AlIr₃V₂ (space group P4/mmm) by mBEEF → theoretical E_gap 0.00 eV
Ga₄PAsSb₂ (space group Pmm2) by hybrid DFT (HSE06) → theoretical E_gap 1.01 eV
aluminum vanadate (space group F-43m) by PBE0-1/3 → theoretical E_gap 6.69 eV
Mn6SSe2Te3 (space group Pm) by r2SCAN+rVV10 (remark: not the ground state) → theoretical E_gap 0.44 eV